{"formula": "TiZn3", "sg": "P4/mmm", "xc": "SevenNet-0 (machine-learned potential)", "heat of formation [eV atom⁻¹]": -0.17}
{"formula": "Cu2ZnSnSe3Te", "sg": "Cm", "case": "+2.4% biaxial strain in the (001) plane", "xc": "DFT-LDA", "electronic DOS in a window of about ±0.2 eV centered on the Fermi energy [states/eV per atom]": 0.106}
{"formula": "Y3ZrSn2", "sg": "P-4m2", "xc": "DFT-LDA", "remark": "doubtful: it includes the strain energy of another functional's geometry", "heat of formation [eV atom⁻¹]": -0.63}
{"formula": "CaAu2In", "sg": "Fm-3m", "xc": "WC", "volume [Å3/atom]": 20.8}
{"formula": "NbMo5Ir2", "sg": "P-4m2", "xc": "GGA-PBEsol", "K_0 [GPa]": 293}
{"formula": "Au4AgIn", "sg": "C2/m", "xc": "OFR2", "calculated bandgap energy [eV]": 0.00}
{"formula": "SrAgGaN", "sg": "P4/nmm", "xc": "SCAN", "electronic DOS in a window of about ±0.2 eV centered on the Fermi energy [states/eV per atom]": 0.250}
{"formula": "CuSnAsSe", "sg": "R3m", "xc": "r²SCAN-L", "remark": "doubtful: it includes the strain energy of another functional's geometry", "heat of formation [eV atom⁻¹]": -0.20}
{"formula": "NaMgTlF4", "sg": "I4mm", "xc": "HSE", "calculated E_g (direct) [eV]": 4.794}
{"formula": "Hg2Pb5S4Se3", "sg": "R3m", "xc": "HISS", "volume [Å3/atom]": 26.4}
{"formula": "MnCo2Pb3", "sg": "Cmmm", "xc": "r²SCAN", "heat of formation [eV atom⁻¹]": 0.20}
{"formula": "chalcopyrite AgInTe2", "case": "+2.25% uniaxial strain along [110]", "xc": "r²SCAN+rVV10", "calculated E_g (direct) [eV]": 0.530, "expt.": "unstrained AgInTe2 (I-42d): smallest direct gap 1.12 eV (300 K, absorption)"}
{"formula": "Y3Sc5O4", "sg": "C2", "xc": "GGA-PBEsol", "volume [Å3/atom]": 16.8}
{"formula": "Hf3Ti2In", "sg": "Cmmm", "case": "at 6 GPa", "xc": "r²SCAN", "remark": "without LO-TO splitting", "highest Γ-point phonon frequency [cm⁻¹]": 240}
{"formula": "Ca2PdCuP2", "sg": "P-6m2", "xc": "r²SCAN", "unit cell dimension a [Å]": 4.034, "c [Å]": 8.168, "volumetric mass density [g/cm3]": 4.501, "avg. NN distance r_NN [Å]": 2.584}
{"formula": "Mg3RhCu2", "sg": "P-3m1", "xc": "GGA-PBEsol", "lowest zone-centre optic mode frequency (negative when imaginary) [cm⁻¹]": 91.59, "phonon resistivity ρ_ph perpendicular to c at T = 300 K [micro-ohm cm]": 7.962, "300 K lattice-scattering resistivity along c [micro-ohm cm]": 7.467, "λ_e-ph": 0.291, "electron mean free path at 300 K [nm]": 12.25}
{"formula": "RbK2NaI4", "sg": "P2/m", "xc": "r²SCAN", "volume [Å3/atom]": 43.6}
{"formula": "W3Te", "sg": "Pm-3n", "xc": "PET-OMAD-S (machine-learned potential)", "polycrystalline shear modulus in the Voigt-Reuss-Hill approximation [GPa]": 80.43, "E_Hill [GPa]": 216.9, "c11 [GPa]": 403.9, "c12 [GPa]": 156.4, "c44 [GPa]": 59.86, "Poisson's ratio from the Hill-averaged bulk and shear moduli": 0.349}
{"formula": "LaSi3Ge2", "sg": "Imm2", "xc": "r²SCAN", "volume [Å3/atom]": 19.7}
{"formula": "Rb3LaBr6", "sg": "R-3", "xc": "r²SCAN", "lowest zone-centre optic mode frequency (negative when imaginary) [cm⁻¹]": 36.31, "⟨ε_∞⟩": 2.525, "isotropically averaged refractive index n(λ → ∞)": 1.589, "signed birefringence (n_ε − n_ω)": 0.020}
{"formula": "Mo3Mn3Ir3SiGe2", "sg": "Imm2", "xc": "r²SCAN+rVV10", "remark": "doubtful", "heat of formation [eV atom⁻¹]": -0.34}
{"formula": "AuF", "sg": "I4/mmm", "xc": "rVV10", "electronic DOS in a window of about ±0.2 eV centered on the Fermi energy [states/eV per atom]": 1.100, "average Fermi velocity [10⁵ m/s]": 1.744}
{"formula": "CoGaSn", "sg": "F-43m", "xc": "r²SCAN", "electronic DOS in a window of about ±0.2 eV centered on the Fermi energy [states/eV per atom]": 0.639, "average Fermi velocity [10⁵ m/s]": 6.308, "polycrystalline shear modulus in the Voigt-Reuss-Hill approximation [GPa]": 45.33, "E_Hill [GPa]": 120.8, "c11 [GPa]": 181.8, "c12 [GPa]": 89.21}
{"formula": "CaMgVI6", "sg": "P312", "xc": "PBEsol+DMFT", "largest paramagnetic-state d-shell local moment at long times [μB]": 3.015, "maximum instantaneous local moment of a d shell [μB]": 3.100}